Simulation summary

| formula | functional | remark | result |
|---|---|---|---|
| single Pb adatom on uncoated InP(110) | HSE06//r2SCAN+rVV10 | the same calculation in r2SCAN+rVV10 missed its lab check on barriers | E<sub>d</sub> (hopping, easiest direction) 0.411 eV; hopping barrier in the direction with the second-lowest diffusion barrier 0.895 eV |
| a single Co adatom on Cu(111) with Zn in a quarter of its top layer | DFT-PBEsol | not checked against measurements; the added element's arrangement is assumed | E<sub>d</sub> (hopping, easiest direction) 0.186 eV |
| a single Pd adatom on monolayer 1T-PtSe2 | rev-vdW-DF2 | the same calculation in r2SCAN+rVV10 missed its lab check on barriers | E<sub>d</sub> (hopping, easiest direction) 0.188 eV |
| a single Os adatom on Pd(111) | RPBE | the same calculation in r2SCAN+rVV10 missed its lab check on barriers; functionals disagree on its spin; the slab's magnetism may be an artefact | E<sub>d</sub> (hopping, easiest direction) 0.092 eV |